CoSb2-type iridium pernitride, (010) in-plane biaxial strain of -1.2%; r2SCAN meta-GGA; lowest Γ-point phonon frequency excluding acoustic modes (imaginary reported as negative) 180.3 1/cm
InCrHf₂ in P4/mmm, +2.4% uniaxial strain parallel to [100]; DFT (PBEsol) (remark: doubtful: differences from other cells or methods may come from unequal k-meshes, smearings or other settings); lowest Γ-point phonon frequency excluding acoustic modes (imaginary reported as negative) 84.01 1/cm
ordered NbAs₀.₅P₀.₅ in Cm; rev-vdW-DF2; volume 17.0 Å³/atom
NiAuPb2 in P-3m1, -1.2% biaxial strain in the (10-10) plane; PET-MAD-S 1.6 (machine-learned potential); E(ε) − E(0) 2.136 meV/atom; average in-plane stress (σxx + σyy)/2 (tensile > 0) -1.300 GPa
PbZn3Se2Te2 in Pm; r2SCAN meta-GGA (remark: doubtful); effective mass of electrons 0.36 m₀
SnGa₂Rh₂ in P3̄m1; vdW-DF; formation energy -0.34 eV per atom
Al₃CuIrAg in P2/m; SevenNet-0 (machine-learned potential); volume 17.4 Å³/atom
SnCuS₃ in R3̄, -2.25% uniaxial strain parallel to [0001]; DFT-LDA (remark: doubtful: it relaxed to a cell whose proportions differ from the given one's by over 8%); volume 18.9 Å³/atom
CuWTi₂ in P4/mmm; PET-OMAD-S (machine-learned potential); volume 14.8 Å³/atom
MoNb₂Ta₂P₅ in P6̄m2; AM05; calculated Eg 0.00 eV
CrFe4Ni in F-43m; DFT (PBEsol) (remark: doubtful); average DOS within approximately ±0.2 eV of the Fermi level 0.821 states/eV per atom; near-EF spin polarization -21.24 %; GH 121.1 GPa; aggregate Young's modulus Y (VRH) 300.3 GPa; stiffness matrix element C11 325.8 GPa; stiffness matrix element C12 125.1 GPa
AuK₃Se₂ in R3̄c; GW (G0W0@HSE06); calculated smallest direct gap 4.253 eV